Computed values

We ran PBE on MgCdSn2O6 (space group R3) (-1.5% biaxial strain in the (11-20) plane) and found that its cell length a is 5.410 Å, its c-axis length is 14.43 Å, its density is 6.323 g/cm3, its average distance from each atom to its closest neighbor is 2.081 Å, its shortest Mg nearest-neighbour distance is 2.076 Å and its maximum first-shell bond length around magnesium is 2.218 Å.
When K$_{4}$GeCS$_{6}$ (space group #189) is calculated with PBE, the E$_{f}$ is -0.72 eV atom⁻¹.